{"compound": "Ni₁₇V₁₂O₄₈", "space_group": "C2/m", "method": "r²SCAN+U", "remark": "the magnetic order is undecided", "magnetization M [μ_B/atom]": 0.42}
{"compound": "Ra(NO3)2", "space_group": "P21/m", "system": "(001) surface", "method": "r²SCAN+rVV10", "surface energy σ [J m⁻²]": 0.16}
{"compound": "In₁₈Ga₁₇Sn₂P₃₅", "space_group": "Pmm2", "system": "non-spin-polarized", "method": "r²SCANh", "calculated VBM–CBM gap [eV]": 0.60}
{"compound": "CsKHf₂Ta₃₂Bi₄", "space_group": "P4mm", "system": "non-spin-polarized", "method": "r²SCAN+rVV10", "calculated density [g/cm3]": 14.85, "atomisation energy per atom [eV atom⁻¹]": 7.33, "N(E_F) [per eV per atom]": 1.066}